Q: What does PBEsol+U give for CaCoRuO6 (P312) (remark: signs depend on the cell's orientation)?
A: The piezo constant e14 is -0.25 C m⁻² and the piezo constant e22 is -0.51 C m⁻².

Q: What does r2SCAN+U and HSE06 give for BaCuFeF7 (Cc) (remark: signs depend on the cell's orientation)?
A: The piezo constant e11 is -0.14 C m⁻², the piezo constant e12 is -0.15 C m⁻², the piezo constant e13 is -0.11 C m⁻², the piezo constant e15 is 0.06 C m⁻², the piezo constant e24 is 0.05 C m⁻² and the piezo constant e26 is 0.06 C m⁻².

Q: What does DFT-r2SCAN give for SrAg2SiSeS3 (P1) (remark: signs depend on the cell's orientation)?
A: The piezo constant e11 is 0.05 C m⁻², the piezo constant e12 is -0.08 C m⁻², the piezo constant e13 is -0.20 C m⁻², the piezo constant e14 is -0.03 C m⁻², the piezo constant e15 is 0.01 C m⁻² and the piezo constant e16 is -0.02 C m⁻².

Q: What does r2SCAN+U and HSE06 give for V₃W(PO₄)₆ (P1, No. 1) (remark: signs depend on the cell's orientation)?
A: The piezo constant e21 is -0.11 C m⁻², the piezo constant e22 is 0.10 C m⁻², the piezo constant e23 is 0.12 C m⁻², the piezo constant e24 is -0.28 C m⁻², the piezo constant e25 is 0.27 C m⁻² and the piezo constant e26 is 0.02 C m⁻².